Calculations on CdMg4ZnO6 (P1, triclinic) with r2SCAN (remark: doubtful: it includes the strain energy of another functional's geometry) yield a ΔHf of -2.41 eV/atom. With r²SCAN+D3(BJ), we obtain for a sheet of 2H-NbSe2 (P63/mmc) (3 layers) a mean density of states in a window of roughly ±0.2 eV centred on EF of 0.894 states/eV per atom. With PBEsol, we obtain for Ge substituting for Al (next to 8 Al, 1 Nb and 3 Ta) in TaNbAl6 (C2/m) (1 in 18) a lattice parameter a of 9.335 Å, a lattice parameter b of 3.831 Å, a unit cell dimension c of 7.669 Å, a ⟨d⟩ from the doped site to its 12 NNs of 2.825 Å and a relative variation of the volume per atom of -0.211 %. With PBEsol, we obtain for GeSb2Te4 (R-3m) a mean density of states in a window of roughly ±0.4 eV centred on EF of 0.465 states/eV per atom. Experimentally, TiSi2 (Fddd) has a work function of 4 eV. Calculations on the (001) surface of C49 TiSi2 (Cmcm) (7.2 Å film) with PBEsol yield a WF of 4.50 eV. With HSE06@PBE, we obtain for perovskite potassium magnesium fluoride (Pm-3m, cubic) a calculated largest energy gap near the Fermi level of 9.535 eV and a calculated electronic gap between occupied and empty levels of 9.535 eV. With vdW-DF, we obtain for the (010) surface of AlBN2 (Pmc21) (5.0 Å film) an electron affinity χ of 4.03 eV. With rVV10, we obtain for Cr_Pt in SnPtSe4 (P-3m1, trigonal) (1 in 4) a ΔE_sub of 0.22 eV. With PBEsol, we obtain for As_S (4-fold site) in a sheet of HfS3 (hafnium trisulfide) (4.17% As) (remark: doubtful: the moment doesn't fit the electron count, so bands are partly filled on this k-mesh) a net spin magnetic moment per cell of 0.556 Bohr magnetons and a largest atomic spin magnetic moment of 0.096 Bohr magnetons. With PBEsol, we obtain for a neutral O interstitial in MoP (P3m1) (under +1.2% of biaxial strain in the (0001) plane, 36-atom cell, P-rich) a defect formation energy of -0.03 eV. With PBE, we obtain for a (10-10)-oriented NbCu surface (P63/mmc, hexagonal) (3.4 Å film) a mean density of states in a window of roughly ±0.2 eV centred on EF of 2.243 states/eV per atom. Calculations on a thin film exposing the (001) face of HfNi (about 8 Å thick, with Zr for the outermost Hf) with PBEsol+SOC yield a mean density of states in a window of roughly ±0.2 eV centred on EF of 0.848 states/eV per atom.